Crystal & Case & Method & Remark & W$_{sep}$ (weakest cleavage plane) [J/m²] \\
\hline
the bcc Mo(001) / 6.7 N atoms per nm² / bcc Mo(001) junction & listed from the bottom up, close-packed rows parallel & r²SCAN & this method missed its lab check; an idealized interface; a lower electronic state may exist; it has moments that may be an artifact & 4.25 \\
Ir2Si-terminated MnP-type IrSi(101) / 7.3 O atoms per nm² / Ir2Si-terminated MnP-type IrSi(101) junction & sequence from the lowest layer up, close-packed rows parallel, top and bottom leads aligned & PBEsol & the same calculation in r2SCAN missed its lab check; an idealized interface; a lower structure may exist & 3.18 \\